* Pnma LaRhO3(100) on Fd-3m Si(100), fit 3: r2SCAN+rVV10 with HSE06 band edges valence offset (film less substrate) -1.11 eV, conduction offset (film less substrate) -0.0823 eV